Simulation summary

AlY2Zn2 (space group P4/mbm), (100) surface plane, t_film = 13.8 Å by rMS-RPBEl (remark: doubtful: it includes the strain energy of another functional's geometry) -> surface energy 1.2 J/m^2
Cs2H2Pd (space group Pnnm), (001) surface plane, t_film = 13.6 Å by DFT-LDA (remark: doubtful: it includes the strain energy of another functional's geometry) -> surface energy 0.2 J/m^2
SSn (space group P4/nmm), (100) surface plane, t_film = 10.4 Å by HISS (remark: doubtful: it includes the strain energy of another functional's geometry) -> surface energy 0.1 J/m^2
Mg3PdPt (space group Cmcm), (001) surface plane, t_film = 9.1 Å by optPBE-vdW (remark: doubtful: it includes the strain energy of another functional's geometry) -> surface energy 1.1 J/m^2
GeNiV (space group P21/m), (010) surface plane, t_film = 8.1 Å by HSEsol+SOC (remark: doubtful: it includes the strain energy of another functional's geometry) -> surface energy 2.5 J/m^2
BiF6Fr2 (space group P-3m1), (10-11) surface plane, t_film = 7.6 Å by HSE (remark: doubtful: it includes the strain energy of another functional's geometry) -> surface energy 0.1 J/m^2
Br2Cl4Cs2Te (space group I4/mmm), (100) surface plane, t_film = 3.8 Å by r²SCAN+D4 -> surface energy 0.2 J/m^2
zircon-type O4VYb, (100) surface plane, t_film = 10.5 Å by DFT-LDA (remark: doubtful: it includes the strain energy of another functional's geometry) -> surface energy 0.7 J/m^2
AgCuSb (space group P4/nmm), (001) surface plane, t_film = 12.6 Å by PET-OMat-S (machine-learned potential) -> surface energy 0.4 J/m^2
Ag2GeSSe2 (space group Cmc21), (100) surface plane, t_film = 18.2 Å by GGA-PBEsol -> surface energy 0.1 J/m^2
AlCaSi (space group I41md), (110) surface plane, t_film = 13.4 Å by r²SCAN+D3(BJ) (remark: doubtful: it includes the strain energy of another functional's geometry) -> surface energy 1.1 J/m^2
Fe4RhTi5 (space group P4/mmm), (110) surface plane, t_film = 4.2 Å by r²SCAN (remark: doubtful) -> surface energy 2.2 J/m^2
MgHgTe2 (space group I-42d), (110) surface, 9.1 Å film by PET-OMAD-S (machine-learned potential) -> surface energy 0.2 J/m^2
Mo2RuV3 (space group P4/mmm), (110) surface plane, t_film = 8.5 Å by MS0 (remark: doubtful: it includes the strain energy of another functional's geometry) -> surface energy 3.0 J/m^2
MnPdS2 (space group R-3m), (11-20) surface plane, t_film = 4.7 Å by vdW-DF2 (remark: doubtful: it includes the strain energy of another functional's geometry) -> surface energy 0.6 J/m^2
Ga3Ti5 (space group I4/mcm), (101) surface plane, t_film = 4.4 Å by GGA-PBEsol -> surface energy 2.0 J/m^2
Fe3MnNi2 (space group P4mm), (110) surface plane, t_film = 4.0 Å by GGA-PBEsol -> surface energy 2.3 J/m^2
AsCrTe (space group Pca21), (100) surface plane, t_film = 12.6 Å by TPSS (remark: doubtful: it includes the strain energy of another functional's geometry) -> surface energy 0.7 J/m^2
KLi2SbSe4 (space group I-42m), (100) surface plane, t_film = 10.5 Å by DFT-LDA (remark: doubtful: it includes the strain energy of another functional's geometry) -> surface energy 0.4 J/m^2
ZrTiPd (space group P4/mmm), (110) surface, 9.0 Å film by r²SCAN+D3(BJ)-ATM -> surface energy 2.1 J/m^2
BeSSe2Zn2 (space group Imm2), (100) surface plane, t_film = 3.8 Å by r²SCAN -> surface energy 0.3 J/m^2
Ni2GaS3 (space group Cc), (010) surface, 16.2 Å film by r²SCAN+rVV10 -> surface energy 0.8 J/m^2
La2SbO2 (space group I4/mmm), (101) surface, 7.7 Å film by r²SCAN (remark: doubtful: the cells may differ in a second way, such as a distortion that only some of them made, so their differences needn't come from the stated change) -> surface energy 0.8 J/m^2
Au4Bi2Ge (space group P21/m), (110) surface plane, t_film = 9.0 Å by WC (remark: doubtful: it includes the strain energy of another functional's geometry) -> surface energy 0.6 J/m^2
Sc2AsSe (space group R-3m), (11-20) surface, 9.5 Å film by HISS (remark: doubtful: it includes the strain energy of another functional's geometry) -> surface energy 1.2 J/m^2
Ca4InSb (space group P4/mmm), (101) surface plane, t_film = 17.2 Å by r²SCAN+SOC (remark: doubtful: it includes the strain energy of another functional's geometry) -> surface energy 0.5 J/m^2
Ca3Ga2Ge2 (space group Immm), (010) surface plane, t_film = 11.1 Å by DFT-LDA (remark: doubtful: it includes the strain energy of another functional's geometry) -> surface energy 1.1 J/m^2
AlMoRu2 (space group P4/mmm), (110) surface plane, t_film = 4.2 Å by vdW-DF3-opt1 (remark: doubtful: it includes the strain energy of another functional's geometry) -> surface energy 2.7 J/m^2
MnPRb (space group P4/nmm), (100) surface plane, t_film = 13.4 Å by HSE12s (remark: doubtful: it includes the strain energy of another functional's geometry) -> surface energy 0.4 J/m^2
AuLa3Zn2 (space group P4/mmm), (110) surface plane, t_film = 5.3 Å by PET-OMAD-S (machine-learned potential) -> surface energy 0.8 J/m^2
HLuOSe (space group P21/m), (010) surface plane, t_film = 3.9 Å by GGA-PBEsol -> surface energy 0.6 J/m^2
Cs2LiSb (space group Cmcm), (010) surface plane, t_film = 17.5 Å by rev-vdW-DF2 (remark: doubtful: it includes the strain energy of another functional's geometry) -> surface energy 0.4 J/m^2